Calculated properties

Task: estimate the PBEsol ΔSCF on r2SCAN+rVV10 geometries result for a Si atom (in H5Si2; bonded to 2 H and Si, and to O of the surface) of reacted Si2H6 (split into H5Si2 (on O) and H (on Si)) on dried amorphous SiO2, with strained, exposed Si and 1.4 free OH per nm² (coverage 0.69 per nm²) (remark: not checked against measurements; one small patch, and a learned potential made the glass; the surface is metastable, as it has a lower form; other products may be lower).
Answer: Si 2p3/2 binding energy shift relative to Si bonded to 3 H and Si in gas-phase Si$_{2}$H$_{6}$ 0.01 eV